MnNbN (P4/nmm) / r2SCAN / mass per unit volume: 7.66 g/cm³ / decomposition energy ΔEd (compound minus competing phases): 85 meV per atom / cohesive energy: 5.62 eV/atom / DOS at the Fermi level: 0.47 per eV per atom
Li2NdSn (Fm-3m) / r2SCAN / formation energy: -0.53 eV/atom
CaVSiO5 (P21/c) / r2SCAN / formation energy: -3.06 eV/atom
CeAlF6 (R-3) / r2SCAN+U / modulus of elasticity in shear: 19.3 GPa / elastic modulus: 37 GPa
gallium orthoniobate (GaNbO4) (Cm) / r2SCAN+U / net magnetization: 0.00 μ_B/atom
BiThTaO6 (Pc), no spin / r2SCAN / formation energy: -2.97 eV/atom
Al3O3N (R-3m) / PBE / cell volume per atom: 9.3 Å³ per atom
C14 HfOs2 / r2SCAN / net magnetization: 0.00 μ_B/atom
Tl2NiMnCl6 (P4/mmm) / r2SCAN+U+rVV10 / cell volume per atom: 23.4 Å³ per atom
CsIn3As2Te2 (I-4m2) / r2SCAN+rVV10 / bulk modulus B0: 36 GPa
Mn2VReO6 (P21/c) / r2SCAN / maximum local magnetic moment: 4.05 μB / saturation magnetization: 0.68 T / absolute spin polarisation at the Fermi level: 100 % / lowest energy among non-FM spin configurations, referenced to FM: 8.4 meV per magnetic atom
MgV2Ga4 (I4/mmm) / PBE / net magnetization: 0.00 μ_B/atom